Simulation summary

At the LDA level, a 2D sheet of In4N3Cl3 (remark: doubtful) shows an ionization potential of 5.81 eV.